DFT results

compound, symmetry, theory, remark, heat of formation [eV per atom]
TiZr4, I4/m, PET-OMat-S (machine-learned potential), -, 0.06
Zr₃CuZn₂, P4mm, vdW-DF2, -, -0.16
In₃Al₃As₃N₂Sb, Cm, HSE06, doubtful: it includes the strain energy of another functional's geometry, -0.29
SrLaNaSSe₂, Cmcm, vdW-DF-C09, doubtful: it includes the strain energy of another functional's geometry, -1.88
D022 TaPt₃, I4/mmm, RPA@r2SCAN, -, -0.75
CsRbPtH2, R3m, WC, -, -0.40
antiperovskite rubidium auride oxide, -, r2SCAN, -, -0.78
TiNb₂MoN₄, P3m1, PBEsol, -, -1.17